r2SCAN meta-GGA run on a C dangling bond (backed by three Si) near the interface of Al2O3 on 4H-SiC(0001), 0.9 Å into the 4H-SiC from interface 2, the C face, (000-1), of 4H-SiC against Al2O3, total charge 0, reaction: C-H + H′2 → C-H′ + HH′ (remark: one path at one site in one model; the same calculation in HSE06 missed its lab check) finished: reactant-state energy measured from the neutral passivated site and a gas-phase H₂ molecule at infinite separation = 0.57 eV, saddle-point energy measured from the neutral passivated site and a gas-phase H₂ molecule at infinite separation = 2.07 eV, final-state energy minus the summed energies of the separate neutral passivated site and gas-phase H₂ molecule = 0.56 eV
r2SCAN+rVV10 run on Si DB backed by three C atoms near the 4H-SiC(112̄0)/SiO₂ interface, 0.8 Å into the 4H-SiC from interface 1, total charge 0, reaction: Si-H + H′2 → Si-H′ + HH′ (remark: one path at one site in one model; an end point may not be fully relaxed; the same calculation in HSE06 missed its lab check) finished: reactant-state energy measured from the neutral passivated site and a gas-phase H₂ molecule at infinite separation = -0.09 eV, saddle-point energy measured from the neutral passivated site and a gas-phase H₂ molecule at infinite separation = 2.57 eV
HSE06 hybrid DFT run on threefold-coordinated Ge with two Si and one Ge neighbours and an unpaired dangling bond, near SiO₂ on relaxed Si₀.₅Ge₀.₅(001), 0.9 Å into the Si0.5Ge0.5 from interface 1, total charge 0, reaction: Ge-H + H′2 → Ge-H′ + HH′ (remark: one path at one site in one model; this method missed its lab check) finished: reactant-state energy measured from the neutral passivated site and a gas-phase H₂ molecule at infinite separation = 0.06 eV, final-state energy minus the summed energies of the separate neutral passivated site and gas-phase H₂ molecule = 0.06 eV
HISS run on O dangling bond with three Hf back bonds close to the interface of amorphous HfO₂ on monolayer WS₂, 1.8 Å into the amorphous HfO2 from interface 1, total charge 0, reaction: O-H + H′2 → O-H′ + HH′ (remark: one path at one site in one model; an end point may not be fully relaxed; the path dips below its start; not checked against measurements) finished: reactant-state energy measured from the neutral passivated site and a gas-phase H₂ molecule at infinite separation = 0.13 eV
HSE06 hybrid DFT run on Ge DB backed by three Ge atoms near the Ge(001)/Al₂O₃ interface, 0.7 Å into the Ge from interface 1, the upper (001) face of Ge against Al2O3, total charge 0, reaction: Ge-H + H′2 → Ge-H′ + HH′ (remark: one path at one site in one model; an end point may not be fully relaxed; the path dips below its start; not checked against measurements) finished: reactant-state energy measured from the neutral passivated site and a gas-phase H₂ molecule at infinite separation = 0.17 eV